Calculated properties

Compound  Space group  Case  Theory  Remark  Result
amorphous In-Ga oxide (In:Ga = 1:5)  -  13 O atoms (those within 4 Å of the defect) at an O vacancy (charge +2; the missing O was bonded to 1 In and 2 Ga; nearest metals Ga at 2.2 Å, Ga at 2.4 Å, Ga at 2.8 Å, Ga at 2.8 Å and In at 2.9 Å)  r2SCAN  not checked against measurements; a learned potential made the glass; without the cell's charged background, about 0.2 eV higher per unit of positive charge  mean initial-state O 1s binding-energy shift (relative to the same atoms without the defect) 0.32 eV
gas-phase dissociative electron attachment e⁻ + RhCp(NH3) → Rh(NH3)⁻ (as loosely held pieces) + Cp  -  -  ωB97M-V//ωB97X-D3(BJ)  not checked against measurements  thermochemical threshold energy at 0 K 3.06 eV
bare rutile GeO2(110)  -  ordered monolayer of the sulfonic acid C12H26O3S (R-SO3H → RSO3* + H*, R = dodecyl, H* on a surface anion), 2.8 molecules per nm², 1 per cell  r2SCAN+rVV10 on rev-vdW-DF2 geometries  this kind of calculation missed its lab check; sensitive to the slab's thickness; such changes were mostly too negative  change in work function on coating (the step in the vacuum level, with no band bending) -2.19 eV
4H-SiC  P63mc  Be on Si's site next to Mg on Si's site, 4H polytype, charge -1, spin 1/2, on the hexagonal site of Si and the hexagonal site of Si, about C1 symmetry, nucleus: Mg with 4 C at 2.06 to 2.19 Å, part of the defect, 2.17 Å from the atom with the most spin  HSE06  may be spin-contaminated; the isotropic part lacks core polarization  isotropic ²⁵Mg hyperfine coupling a 7.42 MHz; axial ²⁵Mg hyperfine coupling b (A∥ = a + 2b) 2.64 MHz